(10-13) AsBO3Sr3 surface (P6_3/mmc, no. 194), a half-occupied layer of As termination above SrO3, from the bulk band edges | r2SCAN meta-GGA | electron affinity 1.55 eV